Calculated properties

TiPtSSe3 (space group #156) by DFT (PBE) → electronic density of states near the Fermi level (within about 0.2 eV) 0.304 states/eV per atom
Sr2HfTiO6 (space group #123), at 9 GPa by DFT (PBEsol) → unit-cell edge length a 5.556 angstrom, c lattice constant 3.958 angstrom, mass density 6.764 g/cc, average nearest-neighbor distance 2.105 angstrom, distance from oxygen to the closest atom in its first coordination shell 1.911 angstrom, d_max from O to its first coordination shell 2.018 angstrom
In8N7As (space group #146) by PET-OMat-S (machine-learned potential) → shear modulus (VRH average) 45.94 GPa, VRH-averaged elastic modulus E 119.2 GPa, elastic stiffness coefficient c11 149.6 GPa, elastic stiffness coefficient c12 62.12 GPa, elastic stiffness coefficient c13 73.22 GPa, elastic stiffness coefficient c33 172.3 GPa
Ca2MgH4As2O10 (space group P-1) by DFT (PBEsol) → V/N 10 Å^3/atom
BiSbSeTe2, sheet, +4% biaxial strain in its plane by r2SCAN+D3(BJ) → computed electronic band gap 0.6 eV
Ta2NbN3 (space group #187) by PET-OMAD-S (machine-learned potential) → shear modulus (VRH average) 196.0 GPa, VRH-averaged elastic modulus E 485.4 GPa, elastic stiffness coefficient c11 548.8 GPa, elastic stiffness coefficient c12 178.7 GPa, elastic stiffness coefficient c13 159.6 GPa, elastic stiffness coefficient c33 699.9 GPa
InAlN2 (space group #156), +2% strain applied along the [0001] axis by GW (G0W0@PBE) → computed electronic band gap 1.5 eV; vs experiment: Al0.5In0.5N (alloy, wurtzite, P63mc): optical gap 2.56 eV (film, sputtered on sapphire, degenerate n-type 10^20-10^21 cm-3, Burstein-Moss shifted)
rocksalt argentous fluoride (space group #225), -2.4% strain applied along the [001] axis by PET-MAD-S 1.6 (machine-learned potential) → E_strain 0.936 meV/atom, uniaxial normal stress (compression negative) -0.928 GPa